r2SCAN+rVV10 predicts that the etch step (*Si)SiI3 + I(g) → *Si• + SiI4(g) (I• breaking the last Si-Si back bond) on (111) surface of silicon with one H atop every top-layer Si atom (surface unit cell of 1.15 nm²) (remark: its electronic state is in doubt) has a Si-I separation at the saddle point (bond formed in the reaction) of 2.60 angstrom, a r‡(Si-Si), bond cleaved in the reaction of 2.69 angstrom and a lower bound on the barrier's imaginary frequency along the reaction coordinate at the transition state of 227 cm-1.